Simulation summary

1. reaction Ru(C6H6)(chd)* → Ru(cyclo[CCHCHCHCHCH])(chd)* + H* on Ru(0001) precovered with 5.0 O per nm², 1.59 nm² cell, chd: 1,3-cyclohexadiene: rev-vdW-DF2 d(C–H) at the transition state for the bond being cleaved 1.56 Å, imaginary frequency of the transition state (magnitude, rigid slab) 818 1/cm, Q_ads^TS (Bader, net) 0.05 e, ZPE difference between transition state and initial state -0.16 eV